Computed values

near-interfacial V_O in an amorphous ZrO2/SiO2 bilayer, both layers amorphous, 1.3 Å deep in the a-ZrO2 layer measured from interface 2, bonded to 3 Zr; hybrid DFT (HSE06) (remark: one site in one model; shallow levels aren't counted; the defect moves or rebonds away from this site; a nearby site is lower; a lower state of another sort isn't counted; a lower structure may be missing); stable charge with the Fermi level at the VBM of amorphous ZrO2 2 e; stable charge with the Fermi level at the CBM of amorphous ZrO2 0.00 e